Task: estimate the ωB97M-V//r2SCAN+rVV10 result for tricarbonyl(trimethylenemethane)ruthenium adsorbed on amorphous Al2O3 slab terminated by 7.2 F per nm² (1.11 nm² cell) (remark: not checked against measurements; one patch of a glass that a learned potential made; the slab has a lower form).
Answer: molecular adsorption energy (negative if bound) -1.06 eV

Q: What does r2SCAN+rVV10 give for TiBr4 adsorbed on amorphous Si3N4, surface groups: 4.3 NH2/nm² + 4.3 NH/nm² (1.16 nm² cell) (remark: not checked against measurements; includes a surface proton's move; one patch of a glass that a learned potential made; the slab has a lower form)?
A: The molecular adsorption energy (negative if bound) is -1.78 eV.